First-principles data

crystal	symmetry	case	method	calculated E$_{gap}$ [eV]	measured
tetragonal SrRuO$_3$	I4/mcm	-1% uniaxial strain along [001]	AM05	0.0	unstrained SrRuO3 (phase not stated): band gap = 0 eV (metallic, no gap)
monoclinic Na$_3$Bi$_2$SbTe$_6$	C2/m	-	HSE06 hybrid DFT	1.4	-
YRu2Ga2C	P4/mmm	-	r2SCAN meta-GGA	0.0	-
InN	F-43m	+0.8% biaxial strain in the (001) plane	r2SCAN meta-GGA	0.0	unstrained InN (zincblende, F-43m): band gap = 0.61 eV (direct)
zinc-blende BeSe	F-43m	-	HSE06+D3(BJ)	3.5	band gap = 4.2 eV
trigonal ordered Mg$_{0.125}$Cd$_{0.25}$Zn$_{0.625}$S	P3m1	-	r2SCAN meta-GGA	2.2	-
rhombohedral InGa$_5$AlSb$_7$	R3m	-	DFT (PBEsol)	0.0	-
hexagonal MoAs	P$\bar{6}$m2	on the lattice of MoP	MS2	0.0	-
Sc3GaN4	Cmmm	-1.5% biaxial strain in the (010) plane	N12-SX	1.6	-
tetragonal SrLa$_2$CSn	P4/mmm	-	HISS	0.0	-
rhombohedral La$_3$Au$_3$Bi$_2$SbH$_3$	R3	-	HSE06 hybrid DFT	0.5	-
monoclinic LuScAu$_2$O$_6$	P2/m	+1.5% biaxial strain in the (100) plane	HISS	2.5	-
Zn2Al	Fm-3m	-	HISS	0.0	-
tetragonal InScB$_2$As$_4$	I$\bar{4}$2m	-	HSE06 hybrid DFT	0.6	-
trigonal Ca$_2$Au$_2$PBi	P3m1	at 4 GPa	optB86b-vdW	0.0	-
MoPt3Al2	P4/mmm	-	LDA (VWN)	0.0	-
NaLiPd3O4	Imm2	-	HSE06 hybrid DFT	1.9	-
rhombohedral Mg$_2$Pt$_3$As	R$\bar{3}$m	on the lattice of Mg2Ni3As	DFT-LDA	0.0	-
hexagonal ScTiIr	P$\bar{6}$2m	-	DFT-LDA	0.0	-
palmierite-type Ba$_3$Nb$_2$O$_8$	-	-	HSE06 hybrid DFT	6.1	-
hexagonal YPdIn	P$\bar{6}$2m	-	LDA (VWN)	0.0	-
orthorhombic Sr$_2$ZnO$_3$	Pnma	+2% biaxial strain in the (100) plane	TASK	4.3	-
ZrPt2Zn	P4/mmm	-	HSE06 hybrid DFT	0.0	-
rhombohedral Lu$_2$ScBiO$_6$	R3	-	r2SCAN+rVV10	3.4	-